TaV₂C₂ [P6₃/mmc, hexagonal] / LDA / density of states within about 0.2 eV of the Fermi level: 0.775 states/eV per atom
cubic Laves phase HfNi₂ / LDA / density of states within about 0.2 eV of the Fermi level: 0.674 states/eV per atom
Pt₅Ag [P4/mmm, tetragonal], (100) biaxial strain, ε = -0.8% / rSCAN / density of states within about 0.2 eV of the Fermi level: 1.333 states/eV per atom
TaRuCo₂ [I4/mmm, tetragonal], (001) biaxial strain, ε = +0.8% / PBEsol / density of states within about 0.2 eV of the Fermi level: 0.877 states/eV per atom / mean Fermi velocity: 2.833 10⁵ m/s / energy relative to the unstrained cell: 2.375 meV/atom / mean in-plane stress, positive in tension: 3.716 GPa